DFT results

When the second transition state (TS2) on the pathway in which OH⁻ attacks Si(OH)3-OSi(OH)3 (a cluster representing SiO2) in water and breaks its Si–O bond (no further explicit waters, etchant at 1 mol/L, associative path; at this point: Si-O breaks) is calculated with B3LYP-D4/C-PCM, the Si(central)–O(leaving) bond length is 2.257 Å and the magnitude of the imaginary frequency ν‡ is 181 cm-1.
We ran LAK on r²SCAN geometries on an In atom (bonded to 5 O; 2.72 Å from the defect) at interstitial H (charge +1; as a hydroxyl; nearest metals Ga at 2.5 Å, In at 2.7 Å, Zn at 3.0 Å, In at 3.2 Å and Ga at 3.6 Å) in amorphous InGaZnO4 quenched at 270 K/ps (remark: such values missed their lab check, which had only other elements; a learned potential made the glass) and found that its C_Q (e²qQ/h) of ¹¹⁵In is -218 MHz.
We ran HSE on Y substituting for Al at the (01-12) twin boundary in corundum Al2O3 (charge number 0, interfacial solute concentration of one atom per 0.98 nm^2) (remark: not checked against measurements) and found that its Rice-Wang embrittlement energy per solute atom, signed negative for embrittlers and positive for cohesion enhancers, solute at its lowest-energy site on either fracture surface is -1.22 eV.
We ran r²SCAN on PBEsol geometries on carbon atoms randomly occupying silicon lattice sites in orthorhombic NiSi in Pnma (12% of Si sites, equivalent to 6.2 per 100 total lattice sites) and found that its g(E_F), electronic density of states per atom at the Fermi level is 0.29 states/(eV atom).